Computed values

compound	symmetry	case	method	remark	electron work function [eV]
CuMn4S8	F-43m	(001) surface, film 9.2 angstroms in thickness	HSE06	not the ground state	5.79
beta-antimony tetroxide	-	(001) surface, film 6.5 angstroms in thickness	PBEsol	-	5.18
Au2PbY2	P4_2/mnm	(100) surface, film 15.9 angstroms in thickness	r2SCAN	-	3.53
GaInTe2	-	nickel substitutional on indium (NiIn) in a sheet, 1 of 9 replaced	PBEsol	doubtful	4.86